Simulation summary

formula  symmetry  case  method  remark  result
vanadium digermanide  Fddd, #70  -  PBEsol  -  cell volume per atom 14 Å^3/atom
Li3MoO3H3  R3, #146  -  HSE06  doubtful  electron band mass 3.28 m_e
C6H3F3  C2/c, #15  at 1.5 gigapascals  LDA  doubtful  hole effective mass (harmonic mean over directions) 3.663 m_e
Sc3Cu4  I4/mmm, #139  -  r2SCAN  -  net spin moment 0.1 Bohr magnetons per atom
LaCuSb2O7Cl  P4/mmm, #123  at 6 gigapascals  PBEsol+SOC  -  net spin moment 0.1 Bohr magnetons per atom
Zr4NiGa  P4/mcc, #124  -  rev-vdW-DF2  -  electronic DOS in a window of about ±0.4 eV centered on the Fermi energy 1.265 states/eV per atom
C6H4BrNO3  P2_1/c, #14  -  r2SCAN+D3(BJ)  -  hole effective mass (harmonic mean over directions) 1.419 m_e
In4AlP4Sb  Imm2  +1.5% biaxial strain in the (001) plane  HSE06  doubtful  k (589 nm) 0.300